First-principles data

According to ωB97M-V//ωB97X-D3(BJ), the Br⁻ + InF dissociation channel of isolated InFBr⁻ (remark: not checked against measurements) has a dissociation energy at 0 K of 1.22 eV. At the ωB97M-V//ωB97X-D3(BJ) level, the gas-phase dissociation Nb(vinyl)Cl4⁻ → Nb(vinyl)Cl3⁻ + Cl (remark: not checked against measurements) shows a dissociation energy at 0 K of 3.69 eV. At the ωB97M-V//ωB97X-D3(BJ) level, the gas-phase dissociation YMeCl2⁺ → YCl2 + CH3⁺ (remark: not checked against measurements) shows a dissociation energy at 0 K of 4.07 eV. According to ωB97M-V//ωB97X-D3(BJ), the gas-phase dissociation Si(GeH3)F3⁻ → SiF3 + GeH3⁻ (remark: not checked against measurements) has a dissociation energy at 0 K of 1.87 eV. According to ωB97M-V//ωB97X-D3(BJ), the gas-phase dissociation SiBr(OMe)⁻ → Si(OMe) + Br⁻ (remark: not checked against measurements) has a dissociation energy at 0 K of 1.23 eV. According to ωB97M-V//ωB97X-D3(BJ), the gas-phase fragmentation reaction [Co(CO)₂]⁺ → [CO]⁺ + Co(CO) (remark: not checked against measurements; the double hybrid and the other functionals disagree; unsure, as CCSD(T) disagrees; spin-contaminated) has a dissociation energy at 0 K of 9.15 eV. At the ωB97M-V//ωB97X-D3(BJ) level, removal of a neutral CH fragment from C₂H₃⁺ in vacuum to leave CH₂⁺ (parent molecule: vinyl radical) (remark: not checked against measurements) shows a dissociation energy at 0 K of 8.87 eV. According to ωB97M-V//ωB97X-D3(BJ), the gas-phase dissociation MoF5(NHMe)⁻ → MoF4(NHMe) + F⁻ (remark: not checked against measurements) has a dissociation energy at 0 K of 3.38 eV. According to ωB97M-V//ωB97X-D3(BJ), H⁺ elimination from HNiPr₂⁺ in vacuum to yield (CH₃)₂CHNHCH(CH₂)CH₃ (parent molecule: diisopropylamine) (remark: not checked against measurements) has a dissociation energy at 0 K of 10.03 eV. According to ωB97M-V//ωB97X-D3(BJ), the gas-phase dissociation SiCl2(NMe2)⁺ → SiCl(NMe2)⁺ + Cl (remark: not checked against measurements) has a dissociation energy at 0 K of 4.66 eV. At the ωB97M-V//ωB97X-D3(BJ) level, the gas-phase dissociation RuF3(OH)⁻ → RuF2(OH)⁻ + F (remark: not checked against measurements; a ground state's spin is unsure) shows a dissociation energy at 0 K of 5.03 eV. At the ωB97M-V//ωB97X-D3(BJ) level, the gas-phase dissociation ZnH(SiMe3)⁺ → Zn(SiMe3)⁺ + H (remark: not checked against measurements) shows a dissociation energy at 0 K of 1.10 eV. At the ωB97M-V//ωB97X-D3(BJ) level, the gas-phase dissociation CH2NHMe⁺ → CH2=NH + CH3⁺ (parent molecule: methylaminomethyl radical) (remark: not checked against measurements) shows a dissociation energy at 0 K of 4.81 eV. At the ωB97M-V//ωB97X-D3(BJ) level, removal of a neutral C₂H₄ fragment from Fe(C₂H₄)(CO)₄⁺ in vacuum to leave Fe(CO)₄⁺ (remark: not checked against measurements; far from the other functionals; the double hybrid and the other functionals disagree; a ground state's spin is unsure) shows a dissociation energy at 0 K of 0.94 eV. At the ωB97M-V//ωB97X-D3(BJ) level, the gas-phase dissociation Ta(OMe)⁺ → Ta⁺ + OCH3 (remark: not checked against measurements; a ground state's spin is unsure; an atom's spin-orbit lowering may be too small) shows a dissociation energy at 0 K of 5.28 eV. According to ωB97M-V//ωB97X-D3(BJ), the gas-phase dissociation InMe2(SiMe3)⁺ → InMe2⁺ + SiMe3 (remark: not checked against measurements) has a dissociation energy at 0 K of 1.26 eV. At the ωB97M-V//ωB97X-D3(BJ) level, the WF⁻ + OH dissociation channel of gas-phase WF(OH)⁻ (remark: not checked against measurements) shows a dissociation energy at 0 K of 4.94 eV. At the ωB97M-V//ωB97X-D3(BJ) level, the gas-phase fragmentation reaction [C₂F₅CH₂OH]⁺ → [OH]⁺ + CF₃CF₂CH₂ (parent molecule: 2,2,3,3,3-pentafluoro-1-propanol) (remark: not checked against measurements) shows a dissociation energy at 0 K of 6.15 eV. According to ωB97M-V//ωB97X-D3(BJ), the gas-phase fragmentation reaction [FeI(CO)₂]⁺ → [CO]⁺ + FeI(CO) (remark: not checked against measurements) has a dissociation energy at 0 K of 7.23 eV. At the ωB97M-V//ωB97X-D3(BJ) level, F⁺ elimination from CrO₂F₂⁺ in vacuum to yield CrO₂F (remark: not checked against measurements; unsure, as CCSD(T) disagrees; the double hybrid and the other functionals disagree; spin-contaminated) shows a dissociation energy at 0 K of 9.05 eV. At the ωB97M-V//ωB97X-D3(BJ) level, the gas-phase dissociation SiH(vinyl)⁺ → SiH⁺ + C2H3 (remark: not checked against measurements) shows a dissociation energy at 0 K of 3.16 eV. At the ωB97M-V//ωB97X-D3(BJ) level, the gas-phase dissociation Si(NEt2)(OMe)3⁺ → Si(OMe)3 + NEt2⁺ (rearranged) (remark: not checked against measurements) shows a dissociation energy at 0 K of 1.99 eV. At the ωB97M-V//ωB97X-D3(BJ) level, the gas-phase dissociation c-Si5H10⁺ → H9Si5⁺ (SMILES [SiH]1[SiH2][SiH2][SiH2][SiH2]1) + H (parent molecule: cyclopentasilane) (remark: not checked against measurements) shows a dissociation energy at 0 K of 1.53 eV. At the ωB97M-V//ωB97X-D3(BJ) level, the gas-phase dissociation Mo(NtBu)Br⁺ → Mo(NtBu) + Br⁺ (remark: not checked against measurements; a ground state's spin is unsure) shows a dissociation energy at 0 K of 8.76 eV. At the ωB97M-V//ωB97X-D3(BJ) level, the gas-phase dissociation Pd(allyl)F⁻ → PdF + allyl⁻ (remark: not checked against measurements; unsure, as CCSD(T) disagrees) shows a dissociation energy at 0 K of 3.35 eV. According to ωB97M-V//ωB97X-D3(BJ), the gas-phase dissociation MnOBr⁻ → MnO + Br⁻ (remark: not checked against measurements) has a dissociation energy at 0 K of 2.65 eV. At the ωB97M-V//ωB97X-D3(BJ) level, the gas-phase dissociation LaCl2(NHMe)⁺ → LaCl(NHMe)⁺ + Cl (remark: not checked against measurements) shows a dissociation energy at 0 K of 2.69 eV. At the ωB97M-V//ωB97X-D3(BJ) level, the gas-phase dissociation BMe2(NHMe)⁺ → BMe2⁺ + NHMe (remark: not checked against measurements) shows a dissociation energy at 0 K of 2.52 eV. According to ωB97M-V//ωB97X-D3(BJ), the gas-phase dissociation ReO(OH)⁺ → ReO + OH⁺ (remark: not checked against measurements; a ground state's spin is unsure; lacks the spin-orbit correction) has a dissociation energy at 0 K of 9.57 eV. At the ωB97M-V//ωB97X-D3(BJ) level, the gas-phase dissociation ScCl2Br⁺ → ScCl2 + Br⁺ (remark: not checked against measurements; unsure, as CCSD(T) disagrees) shows a dissociation energy at 0 K of 5.60 eV. According to ωB97M-V//ωB97X-D3(BJ), the gas-phase dissociation TiEtCl3⁺ → TiEtCl2⁺ + Cl (remark: not checked against measurements) has a dissociation energy at 0 K of 2.48 eV. According to ωB97M-V//ωB97X-D3(BJ), the Mn(OAc)⁻ + OAc dissociation channel of gas-phase Mn(OAc)₂⁻ (remark: not checked against measurements; a ground state's spin is unsure) has a dissociation energy at 0 K of 4.29 eV.